With PBEsol, we obtain for monoclinic Ba4Zn2PNAs2 [Pm, No. 6] a volume of 28 Å³ per atom.

With SevenNet-l3i5 (machine-learned potential), we obtain for tetragonal ScCrIr6 [P4/mmm, No. 123] a volume of 15 Å³ per atom.

Calculations on Gd4PtHg2Ga [Pmmm] (-0.75% uniaxial strain along [010]) with HISS yield a volume of 25 Å³ per atom.

With PBEsol, we obtain for trigonal Pb5CdSe3Te3 [P3m1, No. 156] (-1.5% equibiaxial strain in (11-20)) a volume of 29 Å³ per atom.

Calculations on rhombohedral Ta5CN4 [R-3m, No. 166] (under 6 GPa) with HSE06 yield a volume of 10 Å³ per atom.

Calculations on CoCu2Al4 [R-3m] with r²SCAN yield a volume of 13 Å³ per atom.

Calculations on monoclinic Sn4Ge2Se3Te3 [P2/m, No. 10] with r²SCAN yield a volume of 28 Å³ per atom.

Calculations on BaTiSe3 [P4mm] with AM05 yield a volume of 26 Å³ per atom.

With PBEsol, we obtain for rhombohedral BaReF6 [R-3, No. 148] a volume of 23 Å³ per atom.

With PBE, we obtain for hexagonal ScRh3Co3Ge4 [P-6m2, No. 187] a volume of 14 Å³ per atom.

Calculations on tetragonal Ba3NaTa4Ir4 [I4mm, No. 107] with PET-MAD-S 1.6 (machine-learned potential) yield a volume of 27 Å³ per atom.

Calculations on trigonal TaPt2S2Se4 [P3m1, No. 156] (ε_[11-20] = +1%, uniaxial) with r²SCAN+D3(BJ) yield a volume of 21 Å³ per atom.